DFT results

HSE06 gives near-interfacial interstitial H in a stack of nitrided SiO2 on the polar faces of 4H-SiC (SiO2/C-face 4H-SiC(000-1) after nitridation, within the amorphous SiO2 layer 1.2 Å from interface 2, q = +1: bound to 1 N, q = -1: bound to 1 C) (remark: one site in one model; the H stays a proton, with its electrons on the stack's own atoms) a net spin moment (charge state 0) of 1 μB, a length of the H atom's shortest bond, to O (charge state 0) of 0.964 Å, an intrinsic atomic orbital (IAO) charge of the H atom (charge state 0) of 0.40 e and a largest Hirshfeld spin of one atom, on C (charge state 0) of 0.59 μB.